DFT results

crystal	space group	theory	average volume per atom [A^3/atom]
orthorhombic BaMgGa3	No. 22	DFT (LDA)	22
BaY3Pd	Pm-3m	DFT-r2SCAN	35